Q: What does r²SCAN+rVV10 with HSE06 band edges give for germanium-site gadolinium in ordered GeSe<sub>0.75</sub>S<sub>0.25</sub> in P-1 (ordered alloy, Wyckoff site 2i with 1 S and 2 Se neighbors at an average distance of 2.53 Å, chemical potentials of the pure elements) (remark: not converged with the cell's size; the guest's 4f shell is frozen; not checked against measurements)?
A: The formation energy ΔE_f with the Fermi level at the center of the bandgap is -3.89 eV and the energetically most favorable charge state, Fermi level halfway between VBM and CBM is 1 e.

Task: estimate the DFT-HSE06 result for Au on the Mo site (Au_{Mo}) in rhombohedral molybdenum(IV) sulfide (using elemental reference phases for the atomic chemical potentials) (remark: a hybrid suits this metal reservoir poorly; not checked against measurements).
Answer: formation energy ΔE_f with the Fermi level at the center of the bandgap 7.27 eV, energetically most favorable charge state, Fermi level halfway between VBM and CBM -1 e, defect formation energy of the +1 charge state for E_F at the valence band edge 7.44 eV, defect formation energy of the 0 charge state for E_F at the valence band edge 7.45 eV, defect formation energy of the -1 charge state for E_F at the valence band edge 7.92 eV and defect formation energy of the -2 charge state for E_F at the valence band edge 9.02 eV

Q: What does DFT-HSE06 give for C on the Sb site (C_{Sb}) in cubic Al4 As1 Sb3 in P-43m, #215 (ordered compound, μ_i set to the pure elements) (remark: not checked against measurements)?
A: The formation energy ΔE_f with the Fermi level at the center of the bandgap is 1.74 eV, the energetically most favorable charge state, Fermi level halfway between VBM and CBM is -1 e and the defect formation energy of the -1 charge state for E_F at the valence band edge is 2.46 eV.

Task: estimate the DFT-HSE06 result for Ir on the Ga site (Ir_{Ga}) in 3C-gallium(III) phosphide (using elemental reference phases for the atomic chemical potentials) (remark: a hybrid suits this metal reservoir poorly; not checked against measurements).
Answer: formation energy ΔE_f with the Fermi level at the center of the bandgap 1.75 eV, energetically most favorable charge state, Fermi level halfway between VBM and CBM 0.00 e, defect formation energy of the +2 charge state for E_F at the valence band edge 1.13 eV, defect formation energy of the +1 charge state for E_F at the valence band edge 1.21 eV, defect formation energy of the 0 charge state for E_F at the valence band edge 1.75 eV and defect formation energy of the -1 charge state for E_F at the valence band edge 3.08 eV

Q: What does rev-vdW-DF2 with HSE06 band edges give for Al on La's site in cubic La2O3 in Ia-3 (on the 24d site with 6 O neighbours at a mean 2.45 Å, with the pure elements as reservoirs) (remark: not checked against measurements)?
A: The formation energy ΔE_f with the Fermi level at the center of the bandgap is 2.86 eV and the energetically most favorable charge state, Fermi level halfway between VBM and CBM is 0.00 e.

Q: What does DFT-HSE06 give for Si on the Sn site (Si_{Sn}) in inverse spinel dizinc stannate in P4122, #91 (using elemental reference phases for the atomic chemical potentials) (remark: not checked against measurements)?
A: The formation energy ΔE_f with the Fermi level at the center of the bandgap is -2.75 eV, the energetically most favorable charge state, Fermi level halfway between VBM and CBM is 0.00 e and the defect formation energy of the 0 charge state for E_F at the valence band edge is -2.75 eV.

Task: estimate the DFT-HSE06 result for Sn on In's site in InAl3P4 in P-43m (an ordered alloy, with the pure elements as reservoirs) (remark: not checked against measurements).
Answer: formation energy ΔE_f with the Fermi level at the center of the bandgap 0.55 eV, energetically most favorable charge state, Fermi level halfway between VBM and CBM 1 e and defect formation energy of the +1 charge state for E_F at the valence band edge -0.65 eV

Task: estimate the DFT-HSE06 result for interstitial K (K_{i}) in tetragonal Al1 In1 P2 in P-4m2, #115 (using elemental reference phases for the atomic chemical potentials) (remark: a lower state may be missing; not checked against measurements).
Answer: formation energy ΔE_f with the Fermi level at the center of the bandgap 2.83 eV, energetically most favorable charge state, Fermi level halfway between VBM and CBM 1 e and defect formation energy of the +1 charge state for E_F at the valence band edge 1.69 eV

Q: What does r²SCAN with HSE06 band edges give for interstitial N (N_{i}) in cubic Mg1 Se4 Zn3 in P-43m, #215 (ordered compound, μ_i set to the pure elements) (remark: a lower state may be missing; not checked against measurements)?
A: The formation energy ΔE_f with the Fermi level at the center of the bandgap is 3.33 eV and the energetically most favorable charge state, Fermi level halfway between VBM and CBM is 0.00 e.

Q: What does DFT-HSE06 give for Sr on the Al site (Sr_{Al}) in monoclinic Al3 N4 Y1 in Cm, #8 (alloy with ordered site occupancy, 2a crystallographic site with 4 adjacent nitrogen atoms, 1.96 Å away on average, μ_i set to the energy per atom of each pure element) (remark: a lower state may be missing; not checked against measurements)?
A: The formation energy ΔE_f with the Fermi level at the center of the bandgap is 2.17 eV, the energetically most favorable charge state, Fermi level halfway between VBM and CBM is -1 e, the defect formation energy of the +1 charge state for E_F at the valence band edge is 3.49 eV, the defect formation energy of the 0 charge state for E_F at the valence band edge is 3.55 eV and the defect formation energy of the -1 charge state for E_F at the valence band edge is 4.04 eV.

Task: estimate the r²SCAN+rVV10 with HSE06 band edges result for Si on the Te site (Si_{Te}) in rhombohedral bismuth(III) telluride (6c lattice site, coordination shell of 3 bismuth and 2 tellurium atoms, mean distance 3.36 Å, atoms exchanged with pure elemental reservoirs) (remark: not checked against measurements).
Answer: formation energy ΔE_f with the Fermi level at the center of the bandgap 2.46 eV and energetically most favorable charge state, Fermi level halfway between VBM and CBM -2 e

Q: What does DFT-HSE06 give for Pd on Al's site in AlSb in F-43m (with the pure elements as reservoirs) (remark: a hybrid suits this metal reservoir poorly; not checked against measurements)?
A: The formation energy ΔE_f with the Fermi level at the center of the bandgap is 1.35 eV, the energetically most favorable charge state, Fermi level halfway between VBM and CBM is -1 e, the defect formation energy of the +1 charge state for E_F at the valence band edge is 1.42 eV, the defect formation energy of the 0 charge state for E_F at the valence band edge is 1.63 eV, the defect formation energy of the -1 charge state for E_F at the valence band edge is 2.23 eV and the defect formation energy of the -2 charge state for E_F at the valence band edge is 3.32 eV.